Calculated properties

Ba3Sc2ZrO9 (P-3m1, trigonal), neutral O vacancy (next to 2 Sc), 30-atom supercell, referenced to the pure elements by hybrid DFT (HSE06) (remark: doubtful: it includes the strain energy of another functional's geometry) => energy of formation -1.84 eV
GeSi7C7Sn (Pmm2, orthorhombic), neutral interstitial F, 32-atom supercell, referenced to the pure elements by DFT (r2SCAN) (remark: doubtful) => energy of formation -0.97 eV
Zr2PtGe2 (P4/mbm), neutral Zr vacancy, 30-atom cell, from the pure elements by DFT (r2SCAN) => energy of formation 1.85 eV
TiGaAl (I41/amd, tetragonal), neutral Ti on the Ga site, 24-atom supercell, referenced to the pure elements by DFT (LDA) (remark: doubtful: it includes the strain energy of another functional's geometry) => energy of formation 0.40 eV
Cd6SSeTe4 (P3m1, trigonal), neutral Te vacancy (site 1 of 4), 36-atom supercell, referenced to the pure elements by N12 (remark: doubtful: it includes the strain energy of another functional's geometry) => energy of formation 2.57 eV
In9GaSn2 (P4/mmm, tetragonal), neutral Ga on the In site (site 3 of 4), 24-atom supercell, referenced to the pure elements by vdW-DF-cx (remark: doubtful: it includes the strain energy of another functional's geometry) => energy of formation 0.02 eV
Hf2Ta3Mo3C8 (P1, triclinic), neutral Mo vacancy (site 1 of 3), 32-atom supercell, referenced to the pure elements by DFT (r2SCAN) => energy of formation 2.76 eV
BaZnAl3 (I4mm, tetragonal), neutral native Al interstitial, 45-atom supercell, referenced to the pure elements by rev-vdW-DF2 (remark: doubtful: it includes the strain energy of another functional's geometry) => energy of formation 1.56 eV
NaSr2Ta3O9 (P-3m1, trigonal), neutral Sr on the Ta site (site 1 of 2), 45-atom supercell, referenced to the pure elements by hybrid DFT (HSE06) (remark: doubtful: it includes the strain energy of another functional's geometry) => energy of formation 0.09 eV
WSSe (Pnma, orthorhombic), neutral S vacancy, 24-atom supercell, referenced to the pure elements by vdW-DF2 (remark: doubtful: it includes the strain energy of another functional's geometry) => energy of formation 2.68 eV
Sr2LaRh (Cm), neutral Rh vacancy, 36-atom cell, from the pure elements by DFT (r2SCAN) => energy of formation 1.02 eV
Pt2SSe (P-4m2, tetragonal), neutral S vacancy, 32-atom supercell, referenced to the pure elements by DFT (PBEsol) => energy of formation 3.79 eV
Pt2PdSi4 (R-3m), neutral Si interstitial, 28-atom cell, from the pure elements by MACE-MPA-0 (machine-learned potential) (remark: doubtful) => energy of formation 1.01 eV
Ca3LaAl8 (R3m, rhombohedral), neutral Al vacancy (site 4 of 4), 48-atom supercell, referenced to the pure elements by hybrid DFT (HSE06) (remark: doubtful: it includes the strain energy of another functional's geometry) => energy of formation 1.45 eV
K3Ir2O6 (R-3, rhombohedral), neutral Ir vacancy (site 1 of 3), 44-atom supercell, referenced to the pure elements by DFT (r2SCAN) (remark: doubtful: the cells may be in different spin or electronic states, so their differences needn't come from the stated change) => energy of formation 1.79 eV
ScRuGa5 (P4/mmm, tetragonal), neutral Ga on the Sc site, 28-atom supercell, referenced to the pure elements by SevenNet-0 (machine-learned potential) => energy of formation 2.48 eV
SnPtS3Se (C2/m, monoclinic), neutral Pt on the Sn site (next to 4 S and 2 Se), 48-atom supercell, referenced to the pure elements by vdW-DF3-opt2 (remark: doubtful: it includes the strain energy of another functional's geometry) => energy of formation -0.03 eV
Rb3KNa2Bi2 (P3m1, trigonal), neutral interstitial Li, 32-atom supercell, referenced to the pure elements by hybrid DFT (HSE06) (remark: doubtful: it includes the strain energy of another functional's geometry) => energy of formation 0.84 eV
Ba3Pd4Au4 (I-42m, tetragonal), neutral Au vacancy, 33-atom supercell, referenced to the pure elements by hybrid DFT (HSE06) (remark: doubtful: it includes the strain energy of another functional's geometry) => energy of formation 1.08 eV
NbAu2 (I4/mmm), neutral Au vacancy, 27-atom cell, Nb-rich by DFT (LDA) (remark: doubtful: it includes the strain energy of another functional's geometry) => energy of formation 2.25 eV
WRu2Zn (Fm-3m, cubic), neutral W vacancy, 32-atom supercell, referenced to the pure elements by r2SCAN+D3(BJ) => energy of formation 4.13 eV
Ba2CaUO6 (P21/c, monoclinic), neutral U vacancy, 40-atom supercell, referenced to the pure elements by DFT (r2SCAN) (remark: doubtful: it includes the strain energy of another functional's geometry) => energy of formation 22.16 eV
Hf4ZrS8Te2 (P3m1, trigonal), neutral Zr on the Hf site (site 4 of 4), 45-atom supercell, referenced to the pure elements by PET-OMAD-S (machine-learned potential) (remark: doubtful: it includes the strain energy of another functional's geometry) => energy of formation -0.08 eV
Sr2Pt3PdAl4 (P-4m2), neutral Pt vacancy (4-fold site), 30-atom cell, from the pure elements by hybrid DFT (HSE06) (remark: doubtful: it includes the strain energy of another functional's geometry) => energy of formation 2.61 eV